Calculated properties

Task: estimate the HSE06 on r2SCAN geometries result for an O atom (bonded to 1 In and 2 Zn; to 1 In, 1 Ga and 2 Zn without the defect; 2.93 Å from the defect) at interstitial H (charge -1; as H on metal; nearest metals Ga at 1.5 Å, Zn at 2.7 Å, Ga at 2.8 Å, Ga at 3.0 Å and In at 3.0 Å) in amorphous InGaZnO4 of low density (5.24 g/cm³) (remark: such values missed their lab check; a learned potential made the glass; usually not the lowest form at this charge).
Answer: C_Q(¹⁷O) 2.66 MHz